Q: What does HSE06+D3 give for hexagonal H (P6_3/mmc) (at a pressure of 1 GPa) (remark: doubtful: two programs disagree under rVV10)?
A: The unit-cell parameter a is 2.910 Å, the lattice constant c is 4.645 Å and the (V − V_0)/V_0 is -20.36 %.

Q: What does r²SCAN give for orthorhombic ordered PbGe0.5Sn0.5 (Pmm2) (at a pressure of 1.5 GPa)?
A: The unit-cell parameter a is 4.522 Å, the unit-cell edge length b is 4.557 Å, the lattice constant c is 13.20 Å, the ρ_calc is 7.395 g cm⁻³, the average nearest-neighbour interatomic distance is 2.753 Å and the distance from tin to the closest atom in its first coordination shell is 2.691 Å.

Q: What does r²SCAN give for TaNbCu3Al3 (P4mm) (-1.5% biaxial strain in the (001) plane)?
A: The unit-cell parameter a is 3.787 Å, the lattice constant c is 8.050 Å, the ρ_calc is 7.844 g cm⁻³, the average nearest-neighbour interatomic distance is 2.623 Å, the distance from copper to the closest atom in its first coordination shell is 2.552 Å and the longest Cu–neighbour distance in the first coordination sphere is 2.940 Å.

Task: estimate the r²SCAN result for trigonal GeSi2 (P3m1) (-2.4% [0001] uniaxial strain).
Answer: unit-cell parameter a 3.911 Å, lattice constant c 9.308 Å, ρ_calc 3.469 g cm⁻³, average nearest-neighbour interatomic distance 2.351 Å, distance from silicon to the closest atom in its first coordination shell 2.319 Å and longest Si–neighbour distance in the first coordination sphere 2.385 Å

Task: estimate the r²SCAN result for tetragonal Cs2CaCl2I2 (I4/mmm).
Answer: unit-cell parameter a 5.486 Å, lattice constant c 19.16 Å, ρ_calc 3.633 g cm⁻³, average nearest-neighbour interatomic distance 3.138 Å, distance from cesium to the closest atom in its first coordination shell 3.733 Å and longest Cs–neighbour distance in the first coordination sphere 3.926 Å

Task: estimate the HSE06+D3 result for Ar (Pm-3n).
Answer: unit-cell parameter a 7.202 Å, ρ_calc 1.420 g cm⁻³ and average nearest-neighbour interatomic distance 3.708 Å
When Ar (fcc, Fm-3m) is measured, the density is 1.771 g/cm³ (0 K).

Task: estimate the r²SCAN result for Ba2AuCu (R3m) (-1.2% uniaxial strain along [1-100]).
Answer: unit-cell parameter a 4.581 Å, lattice constant c 24.98 Å, ρ_calc 5.823 g cm⁻³, average nearest-neighbour interatomic distance 2.993 Å, distance from gold to the closest atom in its first coordination shell 2.645 Å and longest Au–neighbour distance in the first coordination sphere 2.662 Å

Q: What does HSE give for tetragonal VGeO4 (I-4) (-3% [001] uniaxial strain)?
A: The unit-cell parameter a is 5.276 Å, the lattice constant c is 7.890 Å, the ρ_calc is 2.836 g cm⁻³, the average nearest-neighbour interatomic distance is 1.747 Å, the distance from germanium to the closest atom in its first coordination shell is 1.743 Å and the longest Ge–neighbour distance in the first coordination sphere is 1.743 Å.